With HSE06 ΔSCF on r2SCAN+rVV10 geometries, we obtain for a Cl atom (in CH3AlClO3; bonded to Al; accepting 2 H bonds from O) of the adsorbed product of the step O-AlMeCl* + O3 → O-AlCl(CH2-OOOH)* (earlier: AlMe2Cl monomer binds at O-H and loses Me as CH4) on hydroxylated α-Al2O3(0001), with 15.3 bridging OH per nm² (coverage 0.73 per nm²) (remark: its lab check passed, but had no case like this; the product may have lower forms) a core-level Cl 2p3/2 binding energy (from the vacuum level of the adsorbate-free surface, calibrated to one measured line) of 202.22 eV. With RPBE//rev-vdW-DF2, we obtain for the reaction Ti(C6H6)2* → Ti(cyclo[CCHCHCHCHCH])(C6H6)* + H* on Si-terminated C54-TiSi2(111) precovered with 17.6 Ti per nm² (in-plane cell area 1.82 nm²) (remark: the surface itself rearranges) an energy of the transition state relative to the gas-phase reactant of -1.49 eV and an energy of the transition state less that on the clean surface, both relative to the gas of -2.49 eV. With r2SCAN on r2SCAN+rVV10 geometries, we obtain for a C atom (bonded to 3 H and N; one of 2 alike) of intact adsorbed SiH3(NMe2) on bare TiN(100) (coverage 0.86 per nm²) a Bader charge of C (ground state) of 0.36 e. With DD-r2SCAN, we obtain for the N interstitial in HZO (space group #7) (M_tot = 0 μ_B at q = -1, M_tot = 1 μ_B at q = -2) (remark: one charge is never the lowest (negative U); such values missed their lab check) a vertical photoionization energy (electron release from charge -2) of 4.91 eV. With transition-state theory on rev-vdW-DF2//r2SCAN+rVV10, we obtain for the reaction B-O-H* + SiCl4 → B-O-SiCl3* + HCl (next cycle's ligand exchange; following O-H* + BCl3 → O-BCl2* + HCl and then O-BCl2* + H2O → O-BCl(OH)* + HCl and then O-BCl(OH)* + H2O → O-B(OH)2* + HCl; the grafted B is bonded to one O of the surface) on hydroxylated α-cristobalite SiO2(101) (single silanols, 4.9 OH/nm²) (in-plane supercell area of 1.63 nm²) (remark: r2SCAN+rVV10 missed its lab check on barriers) a log10 of the rate constant of crossing the barrier in s⁻¹ (from the adsorbed state, 300 °C) of 2.8 and a log10 of the rate constant of crossing the barrier in s⁻¹ (from the adsorbed state, 400 °C) of 4.1. With r2SCAN meta-GGA, we obtain for zirconium carbide (space group #225) (tensile loading in the [111] direction, uniaxial stress state) (remark: past the first instability in r2SCAN) a distance between the Zr-C neighbours that the load stretches most (at 32.5% tensile strain) of 2.581 Å, a distance between the Zr-C neighbours that the load stretches most (at 35% tensile strain) of 2.600 Å, a distance between the Zr-C neighbours that the load stretches most (at 37.5% tensile strain) of 2.619 Å and a distance between the Zr-C neighbours that the load stretches most (at 40% tensile strain) of 2.634 Å. Calculations on wurtzite AlN co-doped with Ga (4.17% of cation sites) and La (4.17% of cation sites) (σ = 0, Al44Ga2La2N48 SQS (one configuration), homogeneous P reversal, wurtzite → h-BN-like → inverted wurtzite) with DFT-LDA (remark: the same calculation in r2SCAN+rVV10 missed its lab check; real films switch at far lower fields) yield an intrinsic coercive field from the path's steepest slope (forward) of 29.9 MV/cm and an intrinsic coercive field from the path's steepest slope (backward) of 30.2 MV/cm. With HSE06 hybrid DFT, we obtain for a pair made of a vanadium substitutional on Si and a Cl substitutional on C in 4H-silicon carbide (4H polytype, charge 0, spin 1, on the quasi-cubic site of C and the quasi-cubic site of Si, about Cs symmetry, nucleus: V with 4 C at 1.98 to 2.46 Å and 1 Cl at 2.35 Å, part of the defect and with the most spin) (remark: transition-metal guests' couplings missed their lab check; the orbital term is left out, and may be large) an isotropic ⁵¹V hyperfine coupling a of -104 MHz and an axial ⁵¹V hyperfine coupling b (A∥ = a + 2b) of 41.9 MHz. With r2SCAN+rVV10, we obtain for the etch step CCl4(g) → CCl3 (near the surface, with no covalent bond to it) + Cl (on 1 Si), with the surface's N-Si and N-Si parted (CCl4 breaking its C-Cl bond) on clean (10-10) face of beta-Si3N4 (simulation cell of 1.32 nm²) a highest occupied level of the slab (before the step, relative to vacuum) of -5.13 eV and a lowest unoccupied level of the slab (before the step, relative to vacuum) of -3.27 eV. Calculations on an ordered monolayer of the phosphonic acid C12H24F3O3P (R-PO(OH)2 → RPO3H* + ½ H2, R = 12,12,12-trifluorododecyl) on clean Co(0001) (1-molecule cell, 4.76 molecules/nm²) with rev-vdW-DF2 (remark: this kind of calculation missed its lab check; such tilts were far too large) yield a tilt of the tails from the surface normal of 35 degrees. With r2SCAN with half a core hole, we obtain for an O atom (neighbours Zn at 2.07 Å (which has 4 O), Zn at 2.07 Å (4 O), In at 2.10 Å (5 O), In at 2.11 Å (6 O)) in amorphous indium zinc oxide with an atomic In:Zn ratio of 2:1 (quenched sample no. 2, free of defects, convolved with a 1 eV broadening function, energies calibrated on the observed peak of ZnO) (remark: such values missed their lab check; a learned potential made the glass) an onset of the O K-edge absorption (where the cross-section reaches 0.25 Mb) of 531.06 eV, a centroid of the O K-edge absorption (over 528 to 548 eV) of 538.86 eV, a peak energy of the O K-edge absorption (1st of 4 peaks) of 533.0 eV, a peak energy of the O K-edge absorption (2nd of 4 peaks) of 534.6 eV, a peak energy of the O K-edge absorption (3rd of 4 peaks) of 539.7 eV and a peak energy of the O K-edge absorption (4th of 4 peaks) of 544.1 eV. Calculations on Cu on Ga's site in wurtzite GaN (space group P63mc) (neutral, 2 unpaired electrons, averaged over directions) with HSE06 (partly with r2SCAN force constants) + T-matrix and Boltzmann transport (remark: the same calculation in r2SCAN missed its lab check; leaves out scattering by the defect's spin or reorientation; rough, as its electronic state depends on the k-points) yield a lattice thermal conductivity at 300 K (1e17 defects/cm³) of 238 W/(m K), a lattice thermal conductivity at 300 K (1e18 defects/cm³) of 234 W/(m K), a lattice thermal conductivity at 300 K (1e19 defects/cm³) of 204 W/(m K) and a lattice thermal conductivity at 300 K (1e20 defects/cm³) of 108 W/(m K).